Simulation summary

| Crystal | System | Method | e²qQ/h for ⁶⁹Ga [MHz] | EFG asymmetry parameter η | Spin-up minus spin-down electron count in the atom's Voronoi cell [electrons] | Site-projected net spin of s character (PAW sphere) [electrons] | p-projected spin magnetization within the atom's PAW sphere [electrons] | d-orbital spin population in the atom's PAW sphere [electrons] |
|---|---|---|---|---|---|---|---|---|
| alpha-GaN | defect pair of Fe at the Ga position and a N interstitial, charge 0, spin 2, about Cs symmetry, nucleus: Ga with 4 N at 1.94 to 1.96 Å, 3.16 Å from the atom with the most spin, mean of 2 alike | HSE06 hybrid DFT | -4.90 | 0.73 | 0.009 | 0.002 | 0.004 | 0.003 |